Compound; Functional; Calculated band gap [eV]
monoclinic TcO2; r2SCAN+rVV10; 0.42